Computed values

According to DFT-LDA, Ge has a ν_VRH of 0.198, an empirical-model Hv of 8.312 GPa, a longitudinal sound velocity v_l (polycrystalline) of 5.144 km s⁻¹, a v_t (polycrystal) of 3.158 km s⁻¹ and a Debye temperature from elastic constants of 371.2 K. Experimentally, Ge (Fd-3m) has a Poisson's ratio of 0.278 (close to -s12/s11, cube-axis value), a microindentation hardness of 7.644 GPa, a longitudinal speed of sound of 5.4 km/s, a transverse speed of sound of 3.18 km/s (298 K, quasi-isotropic) and a Debye temperature of 362 K (below 4 K). According to DFT (PBE), AlInCu2 (space group P2/m) has a bulk modulus of 78 GPa. According to PET-MAD-S 1.6 (machine-learned potential), monoclinic CoGe (+1.5% biaxial strain in the (001) plane) has a volume of 13.2 Å³/atom. According to DFT (PBEsol), Sc2CuO4 (space group R3m) has a spin polarization ratio near the Fermi energy of -87.42 %. According to r2SCAN meta-GGA, CaNb2O6 (space group P42/mnm) (-3.6% biaxial strain in the (001) plane) has an a-axis length of 4.697 Å, a lattice parameter c of 9.819 Å, a ρ of 4.935 g/cm3, an average nearest-neighbor distance of 1.973 Å, a min. Nb–1NN distance of 1.938 Å and a distance from niobium to the furthest atom in its first coordination sphere of 2.005 Å. As measured, unstrained CaNb2O6 (orthorhombic, Pbcn) has a density of 4.7 g/cm³ (single crystal, directly measured, not X-ray, direct density measurement). According to r2SCAN0, ScAlBN3 (space group P3m1) (on the lattice of GaAlBN3) has a calculated E_g of 5.18 eV. According to DFT (PBEsol), SrCa (space group Pmma) has a v_t (polycrystal) of 1.915 km s⁻¹ and a Debye temperature from elastic constants of 176.5 K. According to PET-OMat-S (machine-learned potential), PtNiGeSi (space group Pm) (at 15 GPa) has a volume of 13.4 Å³/atom.